Simulation summary

PBEsol run on ordered Sc0.5Ga0.5N (P4/mmm) finished: energy of formation = -1.02 eV/atom